{"formula": "LaPtZn", "sg": "P6̄m2, No. 187", "xc": "DFT-r2SCAN", "reflectance (450 nm) [%]": 47, "reflectance (550 nm) [%]": 49, "reflectance (633 nm) [%]": 64, "reflectance (650 nm) [%]": 66}
{"formula": "ScTe₃", "sg": "P2₁/m, No. 11", "xc": "r2SCAN+rVV10", "reflectance (450 nm) [%]": 37, "reflectance (550 nm) [%]": 35, "reflectance (633 nm) [%]": 41, "reflectance (650 nm) [%]": 41}